Relaxed structures from a DFT study of interstitial O at the Si core of the Lomer edge dislocation in SiC (F-43m)

They can include metastable forms and reference structures, such as a clean host or a free molecule. Learned potentials proposed many of the starting structures, and made any amorphous part.

The defect in the dipole's cell (C280OSi280, charge -2), relaxed in r2SCAN:
561
Lattice="15.3561 -15.482 -1.5404 15.3562 15.482 1.5401 0 0 12.3218" pbc="T T T"
Si 15.31 -13.819 0
C 16.965 -12.725 0.001
C 13.913 -12.65 0.001
Si 15.749 -9.395 0.002
Si 18.83 -9.444 0.002
Si 12.737 -9.316 0.001
Si 9.727 -9.204 0
C 20.433 -8.359 0.001
C 14.277 -8.263 0.001
C 17.315 -8.307 0.002
C 8.186 -8.19 0
C 11.269 -8.204 0.001
Si 6.65 -5.151 -0.003
Si 9.727 -5.151 -0.003
Si 12.746 -5.07 0.001
Si 15.745 -4.992 0.002
Si 18.831 -4.955 0.002
Si 21.968 -4.892 0.001
Si 25.113 -4.89 0
C 8.188 -4.158 -0.012
C 5.171 -4.057 0.003
C 11.205 -4.058 0.002
C 14.178 -3.911 0.003
C 17.227 -3.865 0.002
C 20.347 -3.797 0.002
C 26.74 -3.794 0
C 23.542 -3.699 0.001
Si 7.037 -1.036 -0.002
Si 9.345 -1.036 -0.003
Si 4.164 -0.68 0.001
Si 12.219 -0.682 -0.001
Si 1.113 -0.585 0
Si 15.267 -0.588 0
Si 18.365 -0.524 0.001
Si 28.722 -0.519 0
Si 21.553 -0.374 0.001
Si 25.529 -0.371 0
C 15.062 -14.905 1.541
Si 14.072 -11.562 1.541
Si 17.123 -11.631 1.541
C 18.758 -10.564 1.542
C 15.663 -10.489 1.541
C 12.675 -10.371 1.541
Si 8.187 -7.177 1.54
Si 11.273 -7.18 1.539
Si 14.292 -7.193 1.541
Si 17.331 -7.192 1.542
Si 20.438 -7.206 1.542
Si 23.543 -7.212 1.54
C 6.641 -6.167 1.538
C 9.733 -6.167 1.538
C 12.78 -6.117 1.541
C 15.793 -6.085 1.542
C 18.872 -6.08 1.542
C 21.99 -6.044 1.541
Si 8.19 -3.166 1.538
Si 5.247 -3.012 1.542
Si 11.133 -3.012 1.541
Si 14.054 -2.82 1.541
Si 17.107 -2.757 1.542
Si 20.26 -2.667 1.542
Si 26.823 -2.669 1.54
Si 23.538 -2.539 1.541
C 6.77 -2.046 1.539
C 9.609 -2.047 1.538
C 3.922 -1.76 1.542
C 12.457 -1.761 1.541
C 15.479 -1.673 1.541
C 18.573 -1.615 1.541
C 28.52 -1.612 1.54
C 21.779 -1.484 1.541
C 25.31 -1.482 1.54
Si 6.234 1.436 1.539
Si 10.147 1.435 1.538
Si 3.044 1.598 1.541
Si 13.333 1.599 1.538
Si 16.419 1.664 1.54
Si 19.435 1.759 1.541
Si 27.646 1.759 1.54
Si 22.251 2.084 1.541
Si 24.83 2.084 1.54
C 8.185 2.405 1.538
C 4.776 2.652 1.541
C 11.6 2.654 1.537
C 14.767 2.759 1.538
C 17.817 2.833 1.54
C 20.7 3.05 1.541
C 26.383 3.05 1.54
C 23.542 3.323 1.541
Si 6.622 5.939 1.54
Si 9.751 5.938 1.539
Si 12.9 6.037 1.539
Si 15.979 6.085 1.54
Si 18.99 6.165 1.541
Si 22 6.277 1.541
C 8.187 7.103 1.54
C 11.297 7.125 1.539
C 14.414 7.178 1.54
C 17.452 7.22 1.541
C 20.46 7.279 1.541
Si 18.988 10.411 1.542
Si 12.899 10.528 1.54
Si 15.988 10.49 1.541
C 14.506 11.62 1.541
C 17.556 11.573 1.543
Si 15.31 -13.819 3.081
C 16.965 -12.725 3.082
C 13.913 -12.65 3.081
Si 15.749 -9.396 3.081
Si 18.83 -9.444 3.081
Si 12.736 -9.315 3.08
Si 9.727 -9.203 3.08
C 20.433 -8.359 3.081
C 14.277 -8.263 3.081
C 17.315 -8.307 3.081
C 8.186 -8.188 3.081
C 11.268 -8.202 3.08
Si 6.649 -5.154 3.081
Si 9.728 -5.154 3.08
Si 12.742 -5.069 3.081
Si 15.743 -4.99 3.081
Si 18.829 -4.955 3.082
Si 21.967 -4.891 3.081
Si 25.114 -4.89 3.08
C 8.188 -4.17 3.08
C 5.175 -4.056 3.081
C 11.202 -4.057 3.08
C 14.173 -3.908 3.081
C 17.224 -3.863 3.081
C 20.345 -3.796 3.082
C 26.742 -3.794 3.08
C 23.542 -3.699 3.081
Si 7.039 -1.035 3.08
Si 9.344 -1.036 3.079
Si 4.173 -0.675 3.081
Si 12.21 -0.677 3.08
Si 1.119 -0.583 3.081
Si 15.261 -0.586 3.081
Si 18.361 -0.523 3.081
Si 28.725 -0.518 3.08
Si 21.551 -0.374 3.081
Si 25.53 -0.371 3.081
C 5.893 0.376 3.081
C 10.484 0.377 3.079
C 2.793 0.515 3.082
C 13.585 0.516 3.079
C 16.67 0.578 3.08
C 19.762 0.675 3.08
C 27.324 0.676 3.081
C 22.722 1.068 3.081
C 24.361 1.068 3.081
Si 8.188 3.574 3.08
Si 4.907 3.76 3.082
Si 11.469 3.759 3.078
Si 14.608 3.849 3.079
Si 17.655 3.916 3.08
Si 20.606 4.099 3.081
Si 26.476 4.101 3.081
Si 23.541 4.287 3.081
C 6.594 4.776 3.081
C 9.777 4.776 3.079
C 12.97 4.92 3.078
C 16.066 4.995 3.079
C 19.052 5.111 3.081
C 22.012 5.272 3.081
C 25.071 5.272 3.081
Si 11.291 8.275 3.08
Si 14.399 8.288 3.08
Si 17.439 8.287 3.081
Si 20.458 8.301 3.08
C 9.74 9.44 3.08
C 12.858 9.405 3.08
C 15.938 9.399 3.081
C 18.95 9.366 3.081
Si 14.626 12.723 3.08
Si 17.682 12.66 3.081
C 16.258 13.811 3.081
C 15.058 -14.905 4.621
Si 14.07 -11.561 4.621
Si 17.119 -11.629 4.621
C 18.755 -10.562 4.621
C 15.66 -10.487 4.621
C 12.673 -10.371 4.62
Si 8.187 -7.177 4.622
Si 11.273 -7.18 4.621
Si 14.292 -7.193 4.621
Si 17.331 -7.193 4.621
Si 20.438 -7.206 4.622
Si 23.543 -7.213 4.621
C 6.641 -6.167 4.623
C 9.733 -6.167 4.623
C 12.78 -6.117 4.62
C 15.793 -6.085 4.621
C 18.872 -6.08 4.621
C 21.99 -6.044 4.621
Si 8.19 -3.166 4.622
Si 5.247 -3.012 4.62
Si 11.133 -3.011 4.619
Si 14.054 -2.82 4.621
Si 17.107 -2.757 4.622
Si 20.26 -2.667 4.622
Si 26.823 -2.669 4.62
Si 23.538 -2.539 4.621
C 6.77 -2.046 4.622
C 9.609 -2.046 4.621
C 3.923 -1.759 4.621
C 12.457 -1.761 4.619
C 15.479 -1.673 4.62
C 18.573 -1.616 4.621
C 28.52 -1.612 4.62
C 21.779 -1.484 4.621
C 25.31 -1.482 4.621
Si 6.234 1.436 4.623
Si 10.147 1.435 4.622
Si 3.044 1.598 4.622
Si 13.333 1.599 4.62
Si 16.419 1.664 4.621
Si 19.435 1.759 4.621
Si 27.646 1.759 4.621
Si 22.251 2.084 4.622
Si 24.83 2.084 4.621
C 8.185 2.405 4.622
C 4.776 2.652 4.623
C 11.601 2.654 4.619
C 14.767 2.759 4.619
C 17.817 2.832 4.62
C 26.383 3.05 4.621
C 20.7 3.05 4.621
C 23.542 3.323 4.621
Si 6.622 5.939 4.622
Si 9.751 5.937 4.621
Si 12.9 6.037 4.619
Si 15.98 6.085 4.619
Si 18.991 6.165 4.621
Si 22.001 6.278 4.621
C 8.187 7.102 4.621
C 11.297 7.125 4.619
C 14.415 7.178 4.619
C 17.453 7.22 4.62
C 20.461 7.281 4.621
Si 18.991 10.413 4.621
Si 12.901 10.528 4.62
Si 15.991 10.492 4.62
C 14.509 11.621 4.62
C 17.561 11.576 4.621
Si 15.299 -13.82 6.162
C 16.952 -12.721 6.161
C 13.907 -12.648 6.161
Si 15.748 -9.395 6.161
Si 18.828 -9.444 6.162
Si 12.737 -9.316 6.161
Si 9.727 -9.204 6.161
C 20.432 -8.359 6.162
C 14.276 -8.263 6.161
C 17.314 -8.307 6.162
C 8.186 -8.19 6.161
C 11.269 -8.203 6.161
Si 6.65 -5.151 6.164
Si 9.727 -5.151 6.164
Si 12.746 -5.07 6.16
Si 15.745 -4.992 6.16
Si 18.831 -4.955 6.162
Si 21.968 -4.892 6.162
Si 25.113 -4.89 6.16
C 8.188 -4.157 6.172
C 5.171 -4.057 6.159
C 11.205 -4.058 6.159
C 14.178 -3.911 6.159
C 17.227 -3.865 6.161
C 20.347 -3.797 6.162
C 26.741 -3.794 6.16
C 23.542 -3.699 6.161
Si 7.037 -1.036 6.163
Si 9.345 -1.036 6.162
Si 4.164 -0.68 6.162
Si 12.22 -0.682 6.161
Si 1.112 -0.586 6.162
Si 15.267 -0.588 6.161
Si 18.365 -0.524 6.162
Si 28.722 -0.519 6.161
Si 21.553 -0.374 6.162
Si 25.529 -0.371 6.161
C 5.885 0.37 6.162
C 10.493 0.371 6.16
C 2.788 0.513 6.163
C 13.591 0.514 6.159
C 16.674 0.577 6.16
C 19.764 0.675 6.161
C 27.322 0.676 6.161
C 22.723 1.068 6.162
C 24.36 1.069 6.161
Si 8.188 3.573 6.167
Si 4.903 3.763 6.162
Si 11.474 3.762 6.159
Si 14.611 3.851 6.159
Si 17.657 3.917 6.16
Si 20.606 4.1 6.161
Si 26.475 4.102 6.161
Si 23.541 4.288 6.161
C 6.592 4.777 6.162
C 9.78 4.777 6.16
C 12.974 4.923 6.158
C 16.068 4.997 6.159
C 19.054 5.112 6.16
C 22.012 5.273 6.161
C 25.071 5.273 6.161
Si 11.291 8.275 6.16
Si 14.399 8.288 6.159
Si 17.439 8.287 6.16
Si 20.458 8.301 6.162
C 9.74 9.44 6.16
C 12.858 9.405 6.159
C 15.938 9.399 6.16
C 18.95 9.366 6.16
Si 14.626 12.723 6.161
Si 17.682 12.66 6.16
C 16.259 13.811 6.161
C 15.033 -14.906 7.702
Si 14.069 -11.561 7.702
Si 17.116 -11.629 7.702
C 18.752 -10.561 7.703
C 15.659 -10.487 7.702
C 12.673 -10.371 7.701
Si 8.187 -7.178 7.702
Si 11.274 -7.182 7.701
Si 14.293 -7.194 7.701
Si 17.331 -7.192 7.702
Si 20.438 -7.206 7.702
Si 23.543 -7.213 7.701
C 6.639 -6.17 7.701
C 9.735 -6.171 7.701
C 12.782 -6.117 7.7
C 15.794 -6.085 7.702
C 18.872 -6.08 7.702
C 21.99 -6.044 7.702
Si 8.19 -3.154 7.721
Si 5.231 -3.021 7.698
Si 11.149 -3.02 7.697
Si 14.067 -2.825 7.699
Si 17.114 -2.759 7.702
Si 20.263 -2.667 7.702
Si 26.82 -2.669 7.7
Si 23.538 -2.539 7.702
C 6.755 -2.046 7.711
C 9.623 -2.045 7.71
C 3.902 -1.767 7.7
C 12.479 -1.768 7.699
C 15.491 -1.676 7.701
C 18.579 -1.617 7.702
C 28.514 -1.613 7.701
C 21.781 -1.484 7.702
C 25.308 -1.482 7.701
Si 6.186 1.421 7.712
Si 10.197 1.42 7.711
Si 3.022 1.597 7.704
Si 13.356 1.598 7.701
Si 16.429 1.663 7.702
Si 19.44 1.759 7.702
Si 27.642 1.759 7.702
Si 22.252 2.084 7.702
Si 24.829 2.085 7.701
C 8.184 2.415 7.705
C 4.755 2.658 7.702
C 11.622 2.659 7.697
C 14.78 2.762 7.698
C 17.823 2.834 7.699
C 20.702 3.051 7.702
C 26.381 3.051 7.701
C 23.542 3.323 7.701
Si 6.62 5.938 7.703
Si 9.753 5.937 7.701
Si 12.901 6.038 7.699
Si 15.98 6.086 7.699
Si 18.991 6.165 7.701
Si 22 6.277 7.701
C 8.187 7.102 7.701
C 11.298 7.125 7.7
C 14.416 7.178 7.699
C 17.453 7.22 7.7
C 20.46 7.279 7.701
Si 18.988 10.411 7.7
Si 12.9 10.528 7.7
Si 15.988 10.49 7.699
C 14.506 11.62 7.7
C 17.556 11.573 7.699
Si 15.3 -13.82 9.241
C 16.952 -12.721 9.244
C 13.907 -12.648 9.242
Si 15.749 -9.395 9.243
Si 18.828 -9.444 9.243
Si 12.737 -9.316 9.242
Si 9.727 -9.204 9.242
C 20.432 -8.359 9.243
C 14.277 -8.263 9.242
C 17.314 -8.306 9.243
C 8.186 -8.19 9.242
C 11.269 -8.203 9.242
Si 6.646 -5.157 9.242
Si 9.731 -5.157 9.241
Si 12.748 -5.072 9.241
Si 15.747 -4.992 9.242
Si 18.831 -4.956 9.243
Si 21.968 -4.892 9.242
Si 25.113 -4.89 9.241
C 8.188 -4.175 9.241
C 5.169 -4.059 9.242
C 11.207 -4.06 9.241
C 14.18 -3.911 9.242
C 17.229 -3.865 9.242
C 20.347 -3.797 9.243
C 26.74 -3.794 9.241
C 23.542 -3.699 9.242
Si 6.814 -1.037 9.242
Si 9.568 -1.036 9.241
Si 4.078 -0.676 9.242
Si 12.305 -0.677 9.241
Si 1.083 -0.584 9.242
Si 15.297 -0.587 9.241
Si 18.375 -0.523 9.242
Si 28.712 -0.518 9.241
Si 21.555 -0.373 9.242
Si 25.527 -0.37 9.241
O 8.189 -0.2 9.241
C 5.706 0.364 9.242
C 10.674 0.364 9.241
C 2.718 0.514 9.243
C 13.66 0.515 9.239
C 16.699 0.576 9.241
C 19.773 0.674 9.241
C 27.313 0.676 9.242
C 22.724 1.069 9.242
C 24.359 1.069 9.241
Si 8.188 3.572 9.241
Si 4.899 3.763 9.243
Si 11.478 3.762 9.239
Si 14.614 3.851 9.24
Si 17.658 3.917 9.241
Si 20.607 4.1 9.242
Si 26.475 4.102 9.241
Si 23.541 4.288 9.242
C 6.589 4.778 9.242
C 9.783 4.777 9.24
C 12.977 4.923 9.239
C 16.07 4.997 9.24
C 19.054 5.112 9.242
C 22.012 5.273 9.242
C 25.071 5.273 9.241
Si 11.291 8.275 9.24
Si 14.399 8.288 9.24
Si 17.438 8.286 9.241
Si 20.456 8.299 9.241
C 9.74 9.44 9.241
C 12.858 9.405 9.24
C 15.937 9.399 9.241
C 18.949 9.366 9.241
Si 14.619 12.721 9.24
Si 17.669 12.655 9.239
C 16.246 13.808 9.241
C 15.058 -14.905 10.782
Si 14.071 -11.561 10.783
Si 17.119 -11.629 10.784
C 18.755 -10.562 10.784
C 15.66 -10.487 10.784
C 12.674 -10.371 10.782
Si 8.187 -7.178 10.782
Si 11.275 -7.182 10.782
Si 14.293 -7.194 10.783
Si 17.331 -7.192 10.783
Si 20.438 -7.206 10.783
Si 23.543 -7.213 10.781
C 6.639 -6.171 10.782
C 9.735 -6.171 10.782
C 12.782 -6.117 10.783
C 15.794 -6.085 10.783
C 18.873 -6.08 10.783
C 21.99 -6.044 10.782
Si 8.19 -3.154 10.762
Si 5.231 -3.021 10.786
Si 11.149 -3.02 10.785
Si 14.067 -2.825 10.785
Si 17.114 -2.759 10.783
Si 20.263 -2.668 10.783
Si 26.82 -2.669 10.781
Si 23.538 -2.539 10.782
C 6.755 -2.045 10.772
C 9.623 -2.045 10.771
C 3.902 -1.767 10.784
C 12.478 -1.768 10.783
C 15.491 -1.676 10.782
C 18.579 -1.617 10.783
C 28.514 -1.613 10.782
C 21.781 -1.484 10.782
C 25.308 -1.482 10.782
Si 6.187 1.421 10.772
Si 10.196 1.419 10.77
Si 3.022 1.597 10.781
Si 13.356 1.597 10.778
Si 16.429 1.663 10.78
Si 19.439 1.759 10.782
Si 27.642 1.759 10.782
Si 22.252 2.084 10.782
Si 24.829 2.085 10.782
C 8.184 2.415 10.777
C 4.756 2.658 10.784
C 11.621 2.659 10.78
C 14.78 2.762 10.781
C 17.823 2.834 10.781
C 20.702 3.051 10.783
C 26.381 3.051 10.782
C 23.542 3.323 10.782
Si 6.621 5.939 10.781
Si 9.753 5.938 10.78
Si 12.901 6.038 10.78
Si 15.98 6.086 10.781
Si 18.991 6.165 10.782
Si 22 6.277 10.782
C 8.187 7.102 10.781
C 11.298 7.125 10.781
C 14.415 7.178 10.781
C 17.453 7.22 10.782
C 20.46 7.279 10.782
Si 18.986 10.41 10.782
Si 12.898 10.528 10.781
Si 15.986 10.49 10.782
C 14.505 11.62 10.782
C 17.554 11.573 10.782
C 5.885 0.37 12.323
C 10.493 0.371 12.32
C 2.787 0.513 12.323
C 13.591 0.514 12.32
C 16.674 0.577 12.321
C 19.764 0.675 12.322
C 27.322 0.676 12.322
C 22.723 1.068 12.323
C 24.36 1.069 12.322
Si 8.187 3.573 12.315
Si 4.903 3.763 12.323
Si 11.474 3.762 12.32
Si 14.611 3.851 12.321
Si 17.656 3.917 12.322
Si 20.606 4.1 12.323
Si 26.475 4.102 12.322
Si 23.541 4.288 12.322
C 6.592 4.777 12.322
C 9.78 4.777 12.32
C 12.974 4.923 12.321
C 16.068 4.997 12.321
C 19.053 5.112 12.323
C 22.012 5.273 12.323
C 25.071 5.273 12.322
Si 11.291 8.275 12.321
Si 14.399 8.288 12.321
Si 17.438 8.286 12.322
Si 20.456 8.299 12.323
C 9.74 9.44 12.322
C 12.858 9.405 12.321
C 15.937 9.399 12.322
C 18.949 9.366 12.323
Si 14.619 12.721 12.322
Si 17.668 12.655 12.325
C 16.246 13.808 12.323
